Simulation summary

Calculations on Mo(CO)6 adsorbed on a full inhibitor layer of hexanethiol (bound by HexSH + OH* → C6H13S* + H2O; 4.5 per nm²) on amorphous Al2O3 with 7.2 OH per nm² (1.11 nm² cell) with HSE06-D3(BJ)//r²SCAN+rVV10 (remark: not checked against measurements; one patch of a glass that a learned potential made; the slab has a lower form) yield a molecular ΔE_ads (negative for binding) of -0.49 eV.